Calculated properties

With PBE, we obtain for a neutral F vacancy in GaF3 [R-3c] (32-atom cell, F-rich) (remark: doubtful: it includes the strain energy of another functional's geometry) an E_form of 5.18 eV. Calculations on a neutral Ge-site vacancy in ordered Ge0.25Si0.75 [P3m1] (-1.5% biaxial (0001) strain, 36-atom supercell, Si-rich conditions) with r2SCAN (remark: doubtful: it includes the strain energy of another functional's geometry) yield an E_form of 3.87 eV. Calculations on a neutral Cd-site vacancy in a sheet of cadmium dichloride (36-atom cell, Cd-rich growth conditions) with PET-OMat-S (machine-learned potential) yield an E_form of 5.15 eV. Calculations on a neutral La-site vacancy in LaH2F [P6/mmm] (32-atom supercell, referenced to the pure elements) with PBE (remark: doubtful: it includes the strain energy of another functional's geometry) yield an E_form of 10.97 eV. With PBEsol, we obtain for a neutral N-site vacancy (next to 6 Zr) in ordered Hf0.5Zr0.5N [P-3m1] (36-atom supercell, referenced to the pure elements) (remark: doubtful) an E_form of 3.44 eV. With PBEsol, we obtain for a neutral C self-interstitial in Zr3HfCN3 [R3m] (32-atom supercell, referenced to the pure elements) an E_form of 4.15 eV. With MACE-MPA-0 (machine-learned potential), we obtain for a neutral O vacancy (next to 1 Pt and 2 Ru) in RuPtO4 [Cmmm] (24-atom cell, from the pure elements) an E_form of 2.75 eV. Calculations on a neutral Sb-site vacancy (site 1 of 5) in Al3Ga3PSb5 [P3m1] (36-atom supercell, referenced to the pure elements) with LDA (remark: doubtful) yield an E_form of 2.76 eV. Calculations on a neutral Ta vacancy (site 1 of 3) in Ta3NbS8 [Pmm2] (24-atom cell, from the pure elements) with optB88-vdW (remark: doubtful: it includes the strain energy of another functional's geometry) yield an E_form of 5.25 eV. With LDA, we obtain for neutral antisite Al on the Zn sublattice (site 2 of 2) in Al3GaZn2O8 [P1] (28-atom supercell, referenced to the pure elements) (remark: doubtful: it includes the strain energy of another functional's geometry) an E_form of -1.93 eV. Calculations on a neutral Al-site vacancy in ordered Sc0.6Al0.4N [R-3m] (40-atom supercell, referenced to the pure elements) with PBE yield an E_form of 7.79 eV. With PBEsol, we obtain for a neutral As-site vacancy (site 3 of 6) in Al2GaAs3 [Cm] (36-atom supercell, referenced to the pure elements) an E_form of 3.49 eV. With SevenNet-0+D3(BJ) (machine-learned potential), we obtain for a neutral Zr-site vacancy (site 2 of 3) in ZrSiC2 [P3m1] (36-atom supercell, referenced to the pure elements) an E_form of 7.64 eV. With PET-OMat-S (machine-learned potential), we obtain for a neutral Cd vacancy in BaCd2Sb2 [P-3m1] (30-atom cell, from the pure elements) an E_form of 1.39 eV. Calculations on a neutral Mo vacancy in V2MoRu [Fm-3m] (32-atom cell, from the pure elements) with PBEsol yield an E_form of 2.38 eV. Calculations on a neutral Ru-on-Si antisite in Ru2HgSi [P4/mmm] (32-atom cell, from the pure elements) with PET-OMat-S (machine-learned potential) yield an E_form of 2.51 eV. With PET-MAD-S 1.6 (machine-learned potential), we obtain for neutral antisite Se on the Te sublattice in Hg4S2TeSe [P-4m2] (32-atom supercell, referenced to the pure elements) an E_form of -0.18 eV. Calculations on a neutral Hg interstitial in HgTe [P3221] (under +2.25% of biaxial strain in the (0001) plane, 24-atom cell, Te-rich) with SevenNet-l3i5 (machine-learned potential) yield an E_form of 0.98 eV. Calculations on a neutral Zn-site vacancy (next to 1 Se and 3 Te) in ordered ZnSe0.5Te0.5 [R3m] (28-atom supercell, referenced to the pure elements) with SevenNet-l3i5+D3(BJ) (machine-learned potential) yield an E_form of 1.57 eV. Calculations on a neutral Sb-site vacancy in ordered InAs0.5Sb0.5 [P-4m2] (32-atom supercell, referenced to the pure elements) with PBE yield an E_form of 1.97 eV. With MACE-MPA-0 (machine-learned potential), we obtain for a neutral Sc self-interstitial in Sc2GaInN4 [P3m1] (32-atom supercell, referenced to the pure elements) an E_form of 1.21 eV. With PBE, we obtain for a neutral S-site vacancy in copper zinc tin sulphide [I-42m] (32-atom supercell, referenced to the pure elements) an E_form of 1.41 eV. Calculations on the neutral Li interstitial in AlGa2InS6 [R3] (30-atom supercell, referenced to the pure elements) with r2SCAN (remark: doubtful: it includes the strain energy of another functional's geometry) yield an E_form of -0.82 eV. Calculations on neutral antisite S on the Te sublattice in WSTe [P-6m2] (referenced to the elemental phases, 24 atoms per supercell, biaxial ε∥ = -1.2% in (0001)) with MACE-MPA-0+D3(BJ) (machine-learned potential) yield an E_form of -1.48 eV. Calculations on a neutral Ge vacancy in WGe2 [I4/mmm] (48-atom cell, W-rich) with PBEsol yield an E_form of 1.18 eV. Calculations on a neutral O vacancy (next to 2 Cu) in Ag3Cu5O4 [Cm] (24-atom cell, from the pure elements) with PBEsol (remark: doubtful) yield an E_form of 1.64 eV. With PBEsol, we obtain for a neutral Hf-site vacancy in anatase hafnium(IV) oxide (30-atom cell, O-rich growth conditions) (remark: doubtful: it includes the strain energy of another functional's geometry) an E_form of 7.49 eV. With MACE-MPA-0 (machine-learned potential), we obtain for a neutral Ga-site vacancy in Al2GaPAs2 [Imm2] (30-atom supercell, referenced to the pure elements) an E_form of 3.30 eV. Calculations on a neutral Te-site vacancy (site 3 of 5) in GST225 [Cm] (36-atom supercell, referenced to the pure elements) with r2SCAN+SOC (remark: doubtful: it includes the strain energy of another functional's geometry) yield an E_form of 1.41 eV. With LDA, we obtain for a neutral O self-interstitial in lithium niobite (LiNbO2) (32-atom supercell, referenced to the pure elements) an E_form of 1.34 eV. With PBE, we obtain for a neutral O vacancy in ZnFe2O4 [I41/amd] (28-atom cell, from the pure elements) (remark: doubtful) an E_form of 2.74 eV. Calculations on the neutral H interstitial in ordered GaTe0.25Se0.75 [P3m1] (32-atom supercell, referenced to the pure elements) with rev-vdW-DF2 (remark: doubtful: it includes the strain energy of another functional's geometry) yield an E_form of 1.30 eV.